Simulation summary

According to LAK on r2SCAN geometries, a Zn atom (bonded to 4 O at 1.94 to 2.07 Å) in amorphous InGaZnO4 (defect-free, melt-quenched sample 6) (remark: such values missed their lab check; a learned potential made the glass) has a C_Q(⁶⁷Zn) of 40.5 MHz.